Calculated properties

* Al2O3(0001) (α phase, clean surface), Si atom (in C3H9Si; bonded to 3 C, and to O of the surface) of the adsorbed product of the step SiMe3Cl → SiMe3* + Cl*, coverage 0.73 per nm²: PBEsol ΔSCF on r2SCAN+rVV10 geometries (remark: its lab check passed, but had no case like this; the product may have lower forms) core-level Si 2p3/2 binding energy (from the vacuum level of the adsorbate-free surface, calibrated to one measured line) 105.90 eV
* H–Si(100)(2×1) with one Si–H bond per dimer atom, surface Si atom (bonded to 3 Si, and to O and Ru of the adsorbate; 1.2 Å below the adsorbate-free surface's top heavy atom) beside reacted RuO4 (split into O2Ru (on Si) and 2 × O (on Si)), coverage 0.85 per nm²: r2SCAN ΔSCF on r2SCAN+rVV10 geometries (remark: its lab check passed, but had no case like this; other products may be lower) core-level Si 2p3/2 binding energy (from the vacuum level of the adsorbate-free surface, calibrated to one measured line) 104.80 eV, core-level Si 2p3/2 binding-energy shift (relative to the substrate's own line) 0.95 eV, initial-state part of the Si 2p3/2 shift (relative to the substrate's own line) 0.73 eV, final-state (screening) part of the Si 2p3/2 shift (relative to the substrate's own line) 0.22 eV
* (101) face of alpha-cristobalite SiO2 with 2.4 O-bound trimethylsilyl groups and 2.4 OH groups per square nanometre, surface Si atom (bonded to O and 2 C, and to F of the adsorbate; 1.4 Å below the adsorbate-free surface's top heavy atom) beside reacted SiF4 (split into CH3F3Si (with CH3 from the slab, with no bond to the surface) and F (on Si)), coverage 0.61 per nm²: HSE06 ΔSCF on r2SCAN+rVV10 geometries (remark: its lab check passed, but had no case like this; one of several forms of this termination; other products may be lower) core-level Si 2p3/2 binding energy (from the vacuum level of the adsorbate-free surface, calibrated to one measured line) 107.36 eV, core-level Si 2p3/2 binding-energy shift (relative to the substrate's own line) -0.51 eV
* β-Si3N4(0001) with 6.0 Cl and 6.0 NH per nm², surface Si atom (bonded to 4 N; 3.2 Å below the surface's top heavy atom; one of 9 alike): HSE06 ΔSCF on r2SCAN+rVV10 geometries (remark: its lab check passed, but had no case like this) core-level Si 2p3/2 binding energy (from the vacuum level, calibrated to one measured line) 106.96 eV
* bare C54-phase TiSi2(001), surface Si atom (bonded to 4 Ti and Si, and to In of the adsorbate; level with the adsorbate-free surface's top heavy atom; one of 2 alike) beside intact adsorbed InMe3, coverage 0.64 per nm²: r2SCAN ΔSCF on r2SCAN+rVV10 geometries (remark: its lab check passed, but had no case like this; the thin slab distorts; the surface is metastable, as it has a lower form; at best metastable, as a reacted form is lower) core-level Si 2p3/2 binding energy (from the Fermi level, calibrated to one measured line) 99.17 eV, core-level Si 2p3/2 binding-energy shift (relative to the substrate's own line) 0.20 eV, initial-state part of the Si 2p3/2 shift (relative to the substrate's own line) 0.40 eV, final-state (screening) part of the Si 2p3/2 shift (relative to the substrate's own line) -0.20 eV
* pristine NiSi(010) in the Pnma setting with b as the smallest lattice parameter, surface Si atom (bonded to 4 Ni and Si, and to F of the adsorbate; 0.1 Å above the adsorbate-free surface's top heavy atom; one of 2 alike) beside intact adsorbed MoF6, coverage 0.89 per nm²: r2SCAN ΔSCF on r2SCAN+rVV10 geometries (remark: its lab check passed, but had no case like this; the thin slab distorts; the surface is metastable, as it has a lower form; partly dissociated, with a bond stretched by over 18%; at best metastable, as a reacted form is lower) core-level Si 2p3/2 binding energy (from the Fermi level, calibrated to one measured line) 100.19 eV, core-level Si 2p3/2 binding-energy shift (relative to the substrate's own line) 0.62 eV, initial-state part of the Si 2p3/2 shift (relative to the substrate's own line) 0.40 eV, final-state (screening) part of the Si 2p3/2 shift (relative to the substrate's own line) 0.22 eV
* gaseous (di-sec-butylamino)silane (SiH3(NsBu2)), Si atom (bonded to 3 H and N), isolated molecule: r2SCAN ΔSCF on r2SCAN+rVV10 geometries core-level Si 2p3/2 binding energy (from the vacuum level, calibrated to one measured line) 106.34 eV, core-level Si 2p3/2 binding-energy shift (relative to Si bonded to 4 H in gaseous SiH4) -0.76 eV, initial-state part of the Si 2p3/2 shift (relative to Si bonded to 4 H in gaseous SiH4) -0.24 eV, final-state (screening) part of the Si 2p3/2 shift (relative to Si bonded to 4 H in gaseous SiH4) -0.52 eV
* bare NiAl (110) substrate, Si atom (bonded to 2 N and 2 C) of intact adsorbed SiMe2(NMe2)2, coverage 1.08 per nm²: r2SCAN ΔSCF on r2SCAN+rVV10 geometries (remark: its lab check passed, but had no case like this; the hole is probably overscreened in this small cell) core-level Si 2p3/2 binding energy (from the Fermi level, calibrated to one measured line) 102.25 eV